First-principles data

Within HSE06, GaAlBAs2P in P1 (P1 order with 56% unlike pairs) is found to have an E_form of -0.26 eV/atom. Co6RuNi in Pmm2 was studied in PBEsol, where its E_form equals 0.06 eV/atom. Within PBEsol, rhombohedral C4 Hf5 O1 in R-3m is found to have an E_form of -1.34 eV/atom. PdInSn4 in P4/mmm was studied in r2SCAN, where its E_form equals -0.08 eV/atom. orthorhombic Fe3 Pd1 Pt2 in Imma (magnetic ordering: ferromagnetic) was studied in BEEF-vdW (remark: doubtful: it includes the strain energy of another functional's geometry), where its E_form equals -0.16 eV/atom. Within WC, orthorhombic Ir1 P1 Te1 in Pmn21 (remark: doubtful: it includes the strain energy of another functional's geometry) is found to have an E_form of -0.51 eV/atom. monoclinic Te6 Ti1 V1 Zr1 in Cm was studied in r2SCAN (remark: not the ground state; doubtful: it includes the strain energy of another functional's geometry), where its E_form equals -0.76 eV/atom. WBO4 in I-4 was studied in r2SCAN, where its E_form equals -2.04 eV/atom.